Simulation summary

1. wurtzite ZnO (P63mc), Ag on Zn's site next to Al on Zn's site, charge +1, spin 1/2, about C1 symmetry, nucleus: Zn with 4 O at 1.95 to 2.03 Å, 3.35 Å from the atom with the most spin: r2SCAN on HSE06 geometries zinc-67 nuclear quadrupole coupling constant (NQCC) 7.46 MHz, site spin magnetisation (Voronoi-cell integration) 0.008 electrons
2. beta-Ga2O3 (C2/m), C on O's site next to Zn on Ga's site, charge 0, spin 1/2, on the Ga site with 4 O at a mean 1.84 Å and the O site with 3 Ga at a mean 1.87 Å, about C1 symmetry, nucleus: Zn with 3 O at 1.88 to 1.95 Å and 1 C at 2.15 Å, part of the defect, 2.15 Å from the atom with the most spin: r2SCAN on HSE06 geometries zinc-67 nuclear quadrupole coupling constant (NQCC) 31.4 MHz, site spin magnetisation (Voronoi-cell integration) 0.106 electrons
3. gallium(III) nitride, Zn–Mn complex (ZnGa–MnGa), charge 0, spin 3/2, about Cs symmetry, nucleus: Zn with 4 N at 2.00 to 2.13 Å, part of the defect, 3.2 Å from the atom with the most spin: HSE06 zinc-67 nuclear quadrupole coupling constant (NQCC) 22.0 MHz, η 0.17, site spin magnetisation (Voronoi-cell integration) 0.002 electrons, PAW-sphere s spin population of the atom 0.003 electrons, spin-up minus spin-down p occupation in the atom's PAW sphere 0.001 electrons, d-orbital spin population in the atom's PAW sphere -0.003 electrons